VPd2 [Immm, orthorhombic] / PET-MAD-S 1.6 (machine-learned potential) (remark: without LO-TO splitting) / highest optical phonon frequency at Γ 231 cm^-1